Crystal; Space group; Case; Theory; Remark; Result; experiment
Sn3Se4Te2; P-3m1; -; SCAN+rVV10; -; density of states within about 0.2 eV of the Fermi level 0.207 states/eV per atom; -
PbZn3TeSe2S; Pm; -; LDA; -; mean electron effective mass 0.29 m_e; -
In2Ga2Sb3As; P3m1; +1.5% biaxial strain in the (0001) plane; r2SCAN+rVV10; -; calculated band gap 0.00 eV; -
SrMgSn3; I-4m2; -; HSE06; -; density of states within about 0.2 eV of the Fermi level 0.384 states/eV per atom; -
TaNb3; Cmcm; on the lattice of TaW3; GGA-PBEsol; -; "electron-phonon coupling constant λ 1.041; electrons' mean free path at 300 K 3.308 nm"; -
RuGa2; Fddd; -; HSE06; -; calculated band gap 0.57 eV; optical gap = 0.85 eV (300 K, direct)
CsRbZnS; F-43m; -; r²SCAN; -; mean electron effective mass 0.38 m_e; -
Ni2RhAl; P4/mmm; fixed Pt2RhAl cell; HSE06; without LO-TO splitting; highest zone-center phonon frequency 216 cm-1; -
zincblende magnesium selenide; -; -; HSE06; -; calculated band gap 3.64 eV; band gap = 4.05 eV (zinc blende, 300 K)
Sr2Ca2Cd2As2SbP; Cm; -; HISS+SOC; -; volume 27.7 Å³/atom; -
Ag2LiAsSe4; I-4; -; SevenNet-0 (machine-learned potential); -; volume 26.1 Å³/atom; -
HfTi2Hg3; P4/mmm; -; optB88-vdW; -; density of states within about 0.2 eV of the Fermi level 0.766 states/eV per atom; -
HfNb2Se5Te; Cm; -; rVV10; without LO-TO splitting; highest zone-center phonon frequency 261 cm-1; -
RhCuAl2; Fm-3m; -; r²SCAN; -; "density of states within about 0.2 eV of the Fermi level 0.335 states/eV per atom; mean Fermi velocity 8.883 10⁵ m/s; Drude plasma energy (mean over directions) 7.484 eV; resistivity times mean free path, ρλ (mean over directions) 8.166 10⁻¹⁶ Ω m²"; -
NaMgAgF6; P312; -; SCAN; -; formation energy -2.42 eV/atom; -
Hg3Zn3Se4Te2; Cm; at 1.5 GPa; r²SCAN; without LO-TO splitting; highest zone-center phonon frequency 214 cm-1; -
HgGa2SeTe3; P1; -; vdW-DF-cx; -; mean electron effective mass 0.08 m_e; -
Ag2AlGaSSe3; P1; -; r²SCAN; without LO-TO splitting; highest zone-center phonon frequency 411 cm-1; -
AgAlSnS4; I-4; -; DD-RSH-CAM; -; calculated smallest direct gap 3.437 eV; -
NaCuGaBO4; I-4; -; r2SCAN+D4; -; formation energy -1.86 eV/atom; -
Hf3AuCu2; P4/mmm; -; r²SCAN; -; resistivity times mean free path, ρλ (along c) 22.44 10⁻¹⁶ Ω m²; -
La2Ge2Se; R-3m; at 2 GPa; HSE06; -; calculated band gap 0.00 eV; -
Rb2NaLiS2; P-4m2; -; DD-r2SCANH; -; calculated smallest direct gap 4.970 eV; -
beta-cristobalite-type germanium(IV) oxide; I-42d; +2% (001) biaxial strain; GW (G0W0@r2SCAN); -; calculated smallest direct gap 7.138 eV; unstrained GeO2 (rutile, P42/mnm): band gap = 4.68 eV